First-principles data

r2SCAN+SOC predicts that a Li atom occupying a Cu lattice site (Li_Cu) in CuAgScY in P4mm (1 in 8) has a mean density of states in a window of roughly ±0.4 eV centred on E_F of 0.740 states/eV per atom.
MEAM (force field) gives Y2Mg3 in P4/mmm a C44 of 29.96 GPa, a Poisson's ratio (Hill) of 0.294, a longitudinal wave speed c_L in a polycrystal of 4.692 km/s, a polycrystalline transverse sound velocity of 2.535 km/s and a Debye temperature (elastic) of 285.0 K.
SevenNet-0 (machine-learned potential) gives a neutral Al-site vacancy (V_Al) (site 4 of 4) in Al4Ga2InN7 in R3m (42-atom cell, from the pure elements) a formation enthalpy of 8.90 eV.
DFT (r2SCAN) gives a neutral Nb-on-W antisite defect (Nb_W) (next to 2 Nb and 6 Ta) in W3NbTa2 in Cmmm (36-atom cell, from the pure elements) a formation enthalpy of 0.21 eV.
DFT (PBEsol) predicts that the (001) ZnRu2O6 surface in P4_2/mnm (9.1 Å film) has a surface formation energy of 1.39 J m-2.
DFT (r2SCAN) gives a neutral H interstitial in Sr2Zn4GeSi3 in P-4m2 (30-atom cell, from the pure elements) a formation enthalpy of 0.54 eV.
DD-RSH-CAM gives a Ca atom occupying a Zn lattice site (Ca_Zn) (site 1 of 8) in zinc monosulfide in P3m1 (1 in 24) a theoretical max. energy gap near E_F of 4.048 eV and a theoretical energy gap between occupied and unoccupied states of 4.048 eV. As measured, undoped ZnS (phase not stated) has a band gap of 3.68 eV (300 K, direct).
DFT (PBEsol) predicts that the (010) surface of GaAl3N2P2 in Cm (3.5 Å film) has an E_vac − E_CBM of 3.19 eV.
DFT (PBEsol) predicts that a neutral S self-interstitial (S_i) in VCsS2O8 in P-3 (36-atom cell) has a net spin magnetization integrated over the cell of 6 μB and a max. atomic spin moment m_s of 1.668 μB.
hybrid DFT (HSE06) gives ZrLaN2 in R-3m a mean density of states in a window of roughly ±0.4 eV centred on E_F of 0.235 states/eV per atom.
rVV10 predicts that a Cl atom occupying a S lattice site (Cl_S) (site 1 of 3) in SnHfS3Se in P-1 (1 in 12) has an energy of substitution of -0.43 eV.
r2SCAN+D3(BJ)+SOC gives an ultrathin sheet of PtSn2NbS8 in P2/m (2 layers) an energy of cleavage of 0.32 J m-2.
DFT (r2SCAN) predicts that the neutral O interstitial (O_i) in Cu3Ni2Pt in Cm (36-atom cell) has a mean density of states in a window of roughly ±0.4 eV centred on E_F of 0.963 states/eV per atom.
SevenNet-0 (machine-learned potential) predicts that InNi2La in R-3m has a bulk modulus B of 69 GPa.
HSE03 predicts that a Pt atom occupying a Cu lattice site (Pt_Cu) in CuPS3 in P4_2/mnm (12.5% Pt) has a net spin magnetization integrated over the cell of 1 μB and a max. atomic spin moment m_s of 0.394 μB.
DFT (r2SCAN) gives the (0001) Sn2Sc6O surface in P-3m1 (15.3 Å film) a workfunction of 3.82 eV.
DFT (r2SCAN) predicts that AuIrRhRuMg4 in P2/m has an E_f of -0.34 eV/atom.
r2SCAN+D3(BJ) predicts that a Sc atom occupying a Hf lattice site (Sc_Hf) (site 2 of 2) in ZnHf4GeC2 in P-6m2 (1 in 16) has a mean density of states in a window of roughly ±0.4 eV centred on E_F of 0.395 states/eV per atom.
hybrid DFT (HSE06) predicts that a Si atom occupying a Ge lattice site (Si_Ge) in Cu2GeO3 in Cc (25% Si) has a lattice parameter along the a axis of 5.705 Å, a unit-cell edge length b of 10.52 Å, a cell parameter along the c axis of 5.335 Å, an average nearest-neighbor distance at the 4-coordinate dopant site of 1.641 Å and a per-atom volume change ΔV/V_0 of -1.952 %.
AM05 gives the (110) elemental ruthenium surface in Fm-3m (16.0 Å film) (remark: doubtful: it includes the strain energy of another functional's geometry) a surface formation energy of 3.26 J m-2.
PBEsol+DMFT gives Nb2MoVS8 in Pmm2 a max. long-lived d moment (PM state) of 0.744 μB and a largest instantaneous d-shell magnetic moment of 1.895 μB.
r2SCAN+D3(BJ) predicts that TiV2C2 in R-3m has a volume of 10.4 Å3/atom.
DFT (r2SCAN) gives the (001) Al2AuMg8 surface in Immm (21.4 Å film) a mean NN distance of 2.831 Å, a height difference between the highest and lowest nuclei in the film of 19.51 Å and a shortest interatomic distance of 2.675 Å.
hybrid DFT (HSE06) gives a Sn atom occupying a Si lattice site (Sn_Si) (11-fold site) in Al2Fe3Si3 in P-1 (4.17% Sn) a lattice parameter along the a axis of 4.554 Å, a unit-cell edge length b of 6.267 Å, a cell parameter along the c axis of 7.398 Å, an average nearest-neighbor distance at the 11-coordinate dopant site of 2.604 Å and a per-atom volume change ΔV/V_0 of 1.450 %.
DFT (r2SCAN) predicts that an Ir atom occupying a Pt lattice site (Ir_Pt) in Ga2AuPtLa in Cmme (1 in 6) has a mean density of states in a window of roughly ±0.4 eV centred on E_F of 0.558 states/eV per atom.
PET-MAD-S 1.6 (machine-learned potential) gives a neutral H interstitial in In7P5Sb2 in P1 (28-atom cell, from the pure elements) a formation enthalpy of 0.95 eV.
DFT (r2SCAN) predicts that Ta substituting for Sc in ScZrGa4 in Imm2 (12.5% Ta) has a lattice parameter along the a axis of 3.994 Å, a unit-cell edge length b of 6.603 Å, a cell parameter along the c axis of 7.912 Å, an average nearest-neighbor distance at the 10-coordinate dopant site of 2.913 Å and a per-atom volume change ΔV/V_0 of -0.775 %.
hybrid DFT (HSE06) gives the (10-10) Mg3Ca4 surface in R-3 (8.6 Å film) a mean density of states in a window of roughly ±0.2 eV centred on E_F of 0.710 states/eV per atom.
DFT (LDA) predicts that the (100) surface of MgZn4Se5 in I-4 (13.5 Å film) (remark: doubtful: it includes the strain energy of another functional's geometry) has a surface formation energy of 0.89 J m-2.
hybrid DFT (HSE06) predicts that the (10-10) surface of Zn6S5Se in P31m (11.4 Å film) has a theoretical direct band gap of 3.508 eV.
DFT (r2SCAN) gives the (100) Pd13Si2 surface in P-1 (9.7 Å film) a surface formation energy of 1.72 J m-2.
HSEsol+SOC predicts that the (100) cesium tetrafluoroarsenite surface in C2 (11.4 Å film) has a theoretical direct band gap of 6.307 eV.